Computed values

Crystal; Symmetry; Theory; Formation enthalpy [eV atom⁻¹]
Cu4 O8 Y1; P-1; DFT (r2SCAN); -1.08